Calculated properties

Crystal & Space group & Case & Theory & Remark & Result \\
\hline
Pd5Cu2In2 & P4/mmm & - & DFT (r2SCAN) & - & computed band gap 0.0 eV \\
Dy5Ga2Sn9 & Immm & - & DFT (r2SCAN) & 4f moments left out & net magnetic moment 0.0 μB per atom \\
Sc3CS2 & P-3m1 & - & DFT (r2SCAN) & - & density 3.64 g/cm³; energy above competing phases 39 meV/atom; cohesive energy 6.01 eV/atom; states at Fermi level 0.28 per eV per atom \\
Sr18NiTi6Si2O36 & Fmmm & - & hybrid DFT (HSE06) & - & computed band gap 1.9 eV \\
Ni3Ge(114) slab & I4/mmm & NSP calculation & DFT (r2SCAN) & perhaps lowered by a distortion & surface energy 1.9 J/m² \\
MgZnSiO4 & R3 & - & derived from first-order quasi-harmonic phonons in HSE06 (with r²SCAN's k-mesh correction) & - & thermoelastic relaxation strength at 300 K by HSE06 0.28 parts per thousand \\
Ba6HfO8 & Fm-3m & - & DFT (r2SCAN) & - & net magnetic moment 0.0 μB per atom \\
RbRh2As2 & I4/mmm & - & DFT (r2SCAN) & - & phonon-limited resistivity at 300 K along the best direction 16.84 μΩ cm; ratio of the highest to the lowest resistivity by direction 9.02; phonon-limited resistivity at 77 K by Ziman's formula in r2SCAN 3.90 μΩ cm; rise of the phonon-limited resistivity with temperature at 300 K in r2SCAN 0.360 % per K; Drude lifetime of the electrons at 300 K in r2SCAN 18.4 fs; plasma energy in r2SCAN 3.33 eV \\
Ni2SiO6 & P-31m & - & DFT (r2SCAN) & - & net magnetic moment 0.0 μB per atom \\
PrNiIn4 & Cmcm & - & r²SCAN, from the Fermi surface & - & mean plasma frequency 4.08 eV \\
Li2NiCuH6 & Fm-3m & - & DFT (r2SCAN) & - & shear modulus 50 GPa; Young's modulus 124 GPa \\
Cu6Ge2HI7 & P3m1 & - & HSE06+D3 & - & volume 25 Å³ per atom \\